| formula | symmetry | system | method | result |
|---|---|---|---|---|
| SrCaIr₄Ge₄ | Cmmm | (001) plane strained biaxially by +0.5% | DFT (r2SCAN) | cell parameter a 5.940 Å; unit-cell parameter b 10.61 Å; c-axis lattice parameter 5.898 Å; ρ_calc 10.60 g/cc; avg. NN distance r_NN 2.616 Å; shortest Ge nearest-neighbour distance 2.458 Å |
| HfAuAg | I4mm | - | PET-OMat-S (machine-learned potential) | cell volume per atom 18.7 Å^3/atom |